First-principles data

Q: What does rev-vdW-DF2 give for a (0 1 0)-oriented surface of RhSi (space group #62) (axes: 5.6 × 3.1 × 6.4 Å) (remark: not checked against measurements)?
A: The surface formation energy is 1.99 J/m2.

Task: estimate the scalar-relativistic r²SCAN result for an isolated pair of neutral Sc and Zn atoms (lowest electronic state found, spin-unrestricted).
Answer: net number of unpaired electrons at 1.8 Å 3, net number of unpaired electrons at 2 Å 3, net number of unpaired electrons at 2.2 Å 3, net number of unpaired electrons at 2.4 Å 3 and net number of unpaired electrons at 2.6 Å 3

Q: What does r²SCAN + dilute-defect thermodynamics give for CaSi (space group #63) (0.2 at.% Ca-rich) (remark: this method missed its lab check on diffusion in compounds; uses lower magnetic states in which it wasn't relaxed)?
A: The effective diffusion activation energy, Ca vacancy mechanism, c direction, 300 °C, including vacancy formation and migration is 3.99 eV, the effective diffusion activation energy, Si vacancy mechanism, c direction, 300 °C, including vacancy formation and migration is 0.74 eV, the total effective activation energy Q_c for diffusion parallel to the c axis by the Ca antisite/vacancy defect pair at 300 °C, sum of formation and migration terms is 1.44 eV, the effective diffusion activation energy parallel to c at 300 °C, divacancy mechanism, including formation and migration terms is 3.49 eV and the Q_eff (Ca interstitial, ∥ c, 300 °C), formation plus migration is 3.78 eV.

Q: What does transition-state theory on ωB97M-V//r²SCAN+rVV10 give for MoO2Cl2 adsorbed on a full inhibitor layer of butylphosphonic acid (bound by BuPO3H2 + OH* → PC4H10O3* + H2O; 5.4 per nm²) on a-Al2O3 with an OH site density of 7.2 sites/nm² (in-plane cell area 1.11 nm²) (remark: not checked against measurements; one patch of a glass that a learned potential made; the reference layer relaxed to a lower form; the slab has a lower form; with estimated vibrations)?
A: The log10 k_des (k_des in s⁻¹) for desorption of the intact molecule at 250 °C is 12.8.

Task: estimate the r²SCAN+rVV10 on rescaled rev-vdW-DF2 geometries result for subsurface N interstitial at the Al-terminated θ-CuAl2(001) surface (least tightly bound of 7 adsorbed N per cell (9.6 per nm²), incorporated at its most favorable site 2.15 to 4.3 Å into the slab, with the others kept on the surface) (remark: the same calculation in rev-vdW-DF2 missed its lab check on pure metals; the layer reconstructs the surface, and other reconstructions may be lower; a whole plane shifted sideways, so it may depend on the slab's size; metastable, as a structure with another adatom moved lies lower; reference state: metastable, as a structure with another adatom moved lies lower).
Answer: energy with respect to surface-adsorbed N -0.24 eV

Task: estimate the r²SCAN + Boltzmann transport with a constant mean free path result for YNi12B6 (space group R-3m) (r2SCAN structure) (remark: this method missed its lab check; the bands' parts of the mean Hall coefficient nearly cancel, so unequal scattering could change even its sign).
Answer: apparent Hall density at T = 295 K based on the magnitude of the average R_H 22.0 ×10²² cm⁻³ and Hall mobility at 295 K normalized to a 1 nm mean free path 0.206 cm²/Vs

Task: estimate the r²SCAN+rVV10 result for one H2 molecule in amorphous phase of HfO2 (bottleneck geometry for a single cell: centre to nearest atom of the empty glass 0.88 Å, ring composition 5 Hf and 5 O, shortest guest–glass separation H···O 1.74 Å) (remark: a learned potential made the glass; bonds of the glass change; for the intact gas, which may also react with the glass).
Answer: hop length 4.3 Å, maximum net displacement of a glass atom in the jump over the barrier 0.2 Å, migration energy E_m for that individual jump from its shallower side, computed with coarser settings 0.53 eV and energy barrier for that single jump from its lower-energy side at coarser settings 0.55 eV

Q: What does r²SCAN ΔSCF on r²SCAN+rVV10 geometries give for a C atom (in C6H14N; bonded to 3 H and C; one of 4 alike) of the adsorbed product of the step SiH3(NiPr2) → SiH3* + NiPr2* on uncovered (110) face of molybdenum (coverage 0.89 × 10¹⁴ cm⁻²) (remark: not checked against measurements; the product may have lower forms)?
A: The C 1s CLS (reference: C bonded to 3 H and C in SiH3(NiPr2) gas, adsorbate-free surface WF added) is -0.68 eV, the initial-state C 1s CLS vs C bonded to 3 H and C in SiH3(NiPr2)(g), with the adsorbate-free surface work function Φ added is 1.18 eV and the screening contribution to the C 1s binding energy shift with respect to C bound to 3 H and C in gaseous SiH3(NiPr2) (adsorbate-free surface work function added) is -1.86 eV.